Computed values

- tetragonal CaCu4Al8 (space group I4/mmm), H at an interstitial site (H_i): DFT (r2SCAN) binding energy of an extra hydrogen atom to the host lattice -0.45 eV, volume change on inserting one H atom 1.9 Å3, change in the cell's net magnetic moment due to a single hydrogen interstitial 0.00 μ_B
- orthorhombic La2AlGe2 (space group Immm), (121)-oriented surface: r²SCAN+rVV10 E_vac − E_F 3.1 eV
- monoclinic Y3In5S12 (space group P2_1/m): DFT (r2SCAN) calculated min. direct gap 2.07 eV
- orthorhombic rubidium tetrathiomolybdate (Rb2MoS4) (space group Pnma): DFT (r2SCAN) net spin moment 0.0 Bohr magnetons per atom
- monoclinic Sc6AsSe5 (space group C2/m): DFT (r2SCAN) G 48 GPa, elastic modulus (E) 121 GPa
- AgSn2As3 (space group Cc), (13-1) surface: DFT (r2SCAN) surface energy γ 0.6 J/m²
- cubic Ti2ReRu (space group Fm-3m): DFT (r2SCAN) bulk modulus B 234 GPa
- orthorhombic CaCd3O4 (space group Cmmm): DFT (r2SCAN) formation energy per atom -1.8 eV atom⁻¹
- In7AlAs8 (space group F-43m): QSGW calculated E_g 0.9 eV
- tetragonal BaPdSn3 (space group I4mm), (112)-oriented surface: RPBE energy of oxygen adsorption with the revised Perdew–Burke–Ernzerhof (RPBE) functional 0.21 eV, E_ads of CO (RPBE) -0.71 eV, ΔE(*O) − ΔE(*CO) (GGA-RPBE) 0.92 eV
- monoclinic NaHgGe (space group P2_1/c), (10-2)-oriented surface: DFT (r2SCAN) E_vac − E_F 3.0 eV
- triclinic Sr24Hf6O35Te (space group P1), (1-10)-oriented surface: DFT (r2SCAN) (remark: perhaps lowered by a distortion) surface energy γ 0.8 J/m²
- FeTeSe (space group P213): r²SCAN+rVV10 bulk modulus B 113 GPa
- monoclinic KLuGe2O6 (space group C2/c): r²SCAN+rVV10 calculated E_g 4.0 eV
- orthorhombic Cs2Mg3SnP4 (space group Ibam): r²SCAN+rVV10 cell volume per atom 28 Å^3/atom
- CuAu8 (space group I4/mmm), (301) surface: DFT (r2SCAN) surface energy γ 0.9 J/m²